Computed values

beta-Sn (I41/amd, No. 141) by GGA-PBEsol -> density of states within about 0.2 eV of the Fermi level 0.467 states/eV per atom, mean Fermi velocity 12.91 10⁵ m/s
TiO (P-62m, No. 189) by GGA-PBE (remark: doubtful) -> density of states within about 0.2 eV of the Fermi level 0.125 states/eV per atom
NiFe (P-6m2, No. 187) by optB88-vdW -> density of states within about 0.2 eV of the Fermi level 0.931 states/eV per atom, mean Fermi velocity 3.203 10⁵ m/s, spin polarisation near the Fermi level -41.70 %, largest spin moment on one atom 2.304 μB [experiment: Fe0.5Ni0.5 (alloy, Fm-3m): ordered moment = 2.6 μB (for Fe, neutron diffraction and magnetometry)]
Fe4Co, (100) film, about 11 Å thick ({211} on the underlying cubic axes) by GGA-PBE -> density of states within about 0.2 eV of the Fermi level 0.689 states/eV per atom, spin polarisation near the Fermi level -19.97 %, largest spin moment on one atom 2.787 μB